cubic CuIn₂ (No. 225)
functional: r2SCAN+D3(BJ)
N(E) within ~0.4 eV of EF: 0.315 states/eV per atom

monoclinic SrZnF₅ (No. 15)
functional: DFT (r2SCAN)
N(E) within ~0.4 eV of EF: 0.574 states/eV per atom
Voigt–Reuss–Hill shear modulus: 19.13 GPa
Young's modulus E in the Hill approximation: 52.07 GPa
νH: 0.361
polycrystalline longitudinal elastic wave velocity vl: 4.862 km s⁻¹
polycrystalline shear wave velocity: 2.268 km s⁻¹

orthorhombic V₃GaN (No. 63)
functional: vdW-DF-cx
N(E) within ~0.4 eV of EF: 0.769 states/eV per atom

tetragonal TaGa₂Al₃ (No. 115)
functional: optB88-vdW
N(E) within ~0.4 eV of EF: 0.416 states/eV per atom

monoclinic Ta₂GaB (No. 8)
functional: hybrid DFT (HSE06)
N(E) within ~0.4 eV of EF: 0.257 states/eV per atom

cubic Ru₄ZrGe₃ (No. 229)
functional: DFT (r2SCAN)
N(E) within ~0.4 eV of EF: 0.299 states/eV per atom
highest phonon frequency at q = 0 for the cell used in the calculation: 273.3 1/cm
ΔH_mix relative to RuGe (Pm3̄m) and RuZr (Pm3̄m): -43.65 meV per atom

tetragonal HfTa₂V₃C₆ (No. 123)
functional: DFT (LDA)
N(E) within ~0.4 eV of EF: 0.507 states/eV per atom

Hf2SnSe4Te2 (C2/m)
functional: HSE06+D3(BJ)
N(E) within ~0.4 eV of EF: 0.210 states/eV per atom

tetragonal ZrScFePd (No. 139)
functional: DFT (r2SCAN)
N(E) within ~0.4 eV of EF: 0.680 states/eV per atom
spin polarization ratio near the Fermi energy: -9.67 %
highest phonon frequency at q = 0 for the cell used in the calculation: 259.6 1/cm
largest local spin magnetic moment μ_spin: 1.780 μB
ΔH_mix relative to Zr₂FePd (P4/mmm) and Sc₂FePd (P4/mmm): -27.08 meV per atom

monoclinic SrCa₃Hg₈ (No. 8)
functional: hybrid DFT (HSE06)
remark: doubtful
N(E) within ~0.4 eV of EF: 0.432 states/eV per atom

tetragonal Rh₂NiAl₃ (No. 123)
functional: hybrid DFT (HSE06)
N(E) within ~0.4 eV of EF: 0.260 states/eV per atom

tetragonal CaTi₂Ir₃ (No. 123)
functional: hybrid DFT (HSE06)
N(E) within ~0.4 eV of EF: 0.346 states/eV per atom

BaSr5Mg2Ag4 (I4/mmm)
functional: hybrid DFT (HSE06)
N(E) within ~0.4 eV of EF: 0.720 states/eV per atom
ΔH_mix relative to Ba₃MgAg₂ (P4/mmm) and Sr₃MgAg₂ (P4/mmm): 2.489 meV per atom

Sn2GeSi9 (P3m1), +2.4% uniaxial strain along [0001]
functional: PBEsol+SOC
N(E) within ~0.4 eV of EF: 0.149 states/eV per atom

orthorhombic VMoP₂ (No. 26), superlattice with a 2 + 2 repeat
functional: hybrid DFT (HSE06)
N(E) within ~0.4 eV of EF: 0.417 states/eV per atom

orthorhombic MgNi₂Sb (No. 71)
functional: hybrid DFT (HSE06)
N(E) within ~0.4 eV of EF: 0.293 states/eV per atom